Calculated properties

| compound | symmetry | case | method | remark | binding energy (of the most stable configuration found, positive if they attract) [eV] |
|---|---|---|---|---|---|
| Cu | Fm$\bar{3}$m, No. 225 | Al-C pair (Al on Cu's site and interstitial C), 108-atom host supercell | PBEsol on rescaled r²SCAN geometries | not checked against measurements; may not be converged with the k-mesh | 0.007 |